| Formula | Symmetry | Case | Functional | Calculated band gap [eV] |
|---|---|---|---|---|
| NiCu5Al2 | R-3m | same cell size and shape as AgCu5Al2 | revTPSS | 0.00 |